{"compound": "Mg3AsP", "space_group": "Cmme", "system": "1 + 1 superlattice", "method": "DFT-PBEsol", "average distance between P and its 6 nearest neighbours [Å]": 2.595}